First-principles data

Q: What does r2SCAN with a full core hole give for an O atom (neighbours Zn at 1.80 Å (which has 3 O), Ga at 1.91 Å (4 O), Zn at 2.08 Å (4 O); 2.21 Å from the defect) at an O vacancy (charge +2; the missing O was bonded to 1 Ga and 3 Zn; nearest metals Ga at 2.0 Å, Zn at 2.1 Å, Zn at 2.6 Å, Zn at 2.7 Å and Ga at 3.2 Å) in amorphous Ga-Zn oxide (Ga:Zn = 1:5) (1 eV broadening, energy scale calibrated to ZnO's measured peak) (remark: not checked against measurements; a learned potential made the glass)?
A: The O K-edge XAS peak cross-section (1st of 4 peaks) is 1.06 Mb, the peak absorption cross section at the oxygen K edge (2nd peak out of 4) is 0.94 Mb, the O K-edge NEXAFS cross section at the 3rd of 4 maxima is 0.50 Mb and the O K-edge absorption cross section at the 4th of 4 peaks is 0.64 Mb.

Q: What does rev-vdW-DF2//r2SCAN+rVV10 give for the etch step (*N)2(*NH)Si(NH2) + HF(g) → (*N)2SiF(NH2)···*NH2 (HF adding across the Si-N back bond (to *NH), with a neighbouring group of the surface as the proton's relay) on amorphous Si3N4 surface terminated with 4.3 NH2 and 4.3 NH per nm² (at the Si that starts bonded to N at 1.71, N at 1.71, N at 1.81 and N at 1.85 Å, 1.16 nm² cell) (remark: r2SCAN+rVV10 missed its lab check on barriers; a higher saddle may lie on the way; its edge-sharing tetrahedra may be unusually reactive; one patch of a glass that a learned potential made; one site of one small amorphous model; the saddle covers only a later part of the step; the surface is metastable, as it has a lower form)?
A: The intrinsic activation barrier (referenced to the adsorbed reactants) is 1.47 eV.

Q: What does GGA-PBEsol give for the band of the bend of OH bonded to Si (mixed with the motion of the slab's own bonds; Si-O stretch of OH bonded to Si; the 2nd highest in wavenumber of 3 such; one mode per cell) at the reacting site before the step O-H* + SiMe3(NEt2) → O-SiMe2(NEt2)* + CH4 on SiO2 (amorphous, surface OH: 4.1 nm⁻²) (1.5 nm² cell) (remark: not checked against measurements; one small patch, and a learned potential made the glass; less sure, as it couples to atoms that were held; rough, from few k-points)?
A: The IR intensity per cell summed over both in-plane directions is 190 km/mol.

Q: What does r²SCAN give for Mo substituting for Ni at the (011) twin boundary in MnP-type NiSi (one solute atom per 0.66 nm²) (remark: not checked against measurements)?
A: The segregation energy at the most stable site, relative to a substitutional site in bulk NiSi (negative = favorable segregation) is -0.17 eV.

Task: estimate the r²SCAN result for a Ga atom (with a share of the trapped electrons; neighbours O at 1.86, 1.94 and 2.00 Å; nearest metal Ga at 2.49 Å; 2.25 Å from the defect) at an O vacancy (charge 0; the missing O was bonded to 3 Ga; nearest metals Ga at 2.2 Å, Ga at 2.3 Å, Ga at 2.3 Å, Zn at 2.8 Å and Ga at 3.1 Å) in amorphous multicomponent oxide with In, Ga and Zn cations in a mole ratio of 1:4:1 (remark: such values missed their lab check; a learned potential made the glass; includes a lasting rearrangement of the glass).
Answer: ⁷¹Ga quadrupolar coupling constant C_Q -21.8 MHz and quadrupolar asymmetry 0.66

Q: What does HSE06 on r2SCAN geometries give for a Zn atom (bonded to 4 O; 2.75 Å from the defect) (the higher in coupling of 2 such) at interstitial H (charge +1; as a hydroxyl; nearest metals In at 2.5 Å, Zn at 2.6 Å, In at 2.6 Å, Zn at 2.7 Å and Zn at 2.8 Å) in amorphous multicomponent oxide with In, Ga and Zn cations in a mole ratio of 2:1:3 (remark: such values missed their lab check; a learned potential made the glass)?
A: The C_Q(⁶⁷Zn) is 19.3 MHz.

Q: What does r2SCAN on HSE06 geometries give for a defect pair of a substitutional germanium impurity at the aluminum site and a missing nitrogen atom (GeAl–VN) in aluminum nitride (charge +1, spin 1/2, about Cs symmetry)?
A: The integrated spin density summed over all Al sites is 0.44 electrons, the integrated spin density summed over all Ge sites is 0.22 electrons and the integrated spin density summed over all N sites is 0.33 electrons.

Q: What does PBE0-D3(BJ)/SMD//B3LYP-D4 give for Si–Si bond oxidation in Si(SiH3)F2-SiH3 (Si cluster model) by aqueous HO2⁻ (2 further explicit waters, etchant at 1 mol/L, multistep oxidation) (remark: this method missed its lab check; the change with temperature is unreliable)?
A: The log10 of the pseudo-first-order Eyring rate constant per bond in s⁻¹ at 80 °C and 1 mol/L etchant is 7.5.

Task: estimate the r2SCAN+rVV10 result for an isolated Co atom on Ir(111) precovered with 1/4 monolayer of Cl (remark: not checked against measurements; it has partly or wholly broken a bond of the surface; the slab's magnetism may be an artefact; the added element's arrangement is assumed).
Answer: adatom migration barrier for hopping in the most favourable direction 0.309 eV

Q: What does RPBE//rev-vdW-DF2 give for AlCl3 on the (100) surface of rhodium (remark: the same calculation in rev-vdW-DF2 missed its lab check on binding energies)?
A: The harmonic Gibbs free energy of adsorption at 10 Pa and 200 °C is 0.05 eV, the harmonic Gibbs free energy of adsorption at 10 Pa and 300 °C is 0.30 eV and the harmonic Gibbs free energy of adsorption at 10 Pa and 400 °C is 0.55 eV.

Q: What does RPBE ΔSCF on r2SCAN+rVV10 geometries give for a surface Cu atom (bonded to 8 Cu, and to O of the adsorbate; 0.1 Å above the adsorbate-free surface's top heavy atom; one of 4 alike) beside reacted N2O (split into N2 (on Cu) and O (on Cu)) on bare Cu(100) (coverage 0.99 per nm²) (remark: other products may be lower)?
A: The Cu 2p3/2 core-level binding energy (CLBE, Fermi-level reference, aligned to one measured peak) is 932.36 eV and the Cu 2p3/2 core-level shift with respect to the substrate line is -0.45 eV.

Task: estimate the PBEsol (partly with r2SCAN force constants) + T-matrix and Boltzmann transport result for an interstitial iron atom (Fe_i) in rutile tin dioxide in #136 (charge +2, 4 unpaired electrons, no free-carrier scattering, averaged over directions) (remark: the same calculation in r2SCAN missed its lab check on dopants that give free carriers; the defect's scattering is probably a little low; leaves out scattering by the defect's spin or reorientation).
Answer: 300 K lattice thermal conductivity at a defect density of 1E17 cm-3 38.3 W m-1 K-1, k_L (300 K, defect conc. 1e18 cm⁻³) 38.1 W m-1 K-1, 300 K lattice thermal conductivity at a defect density of 1E19 cm-3 35.8 W m-1 K-1, κ_latt(300 K) at a defect concentration of 1×10²⁰ cm⁻³ 25.0 W m-1 K-1 and phononic thermal conductivity at room temperature with 1 × 10²¹ defects per cubic centimetre 11.0 W m-1 K-1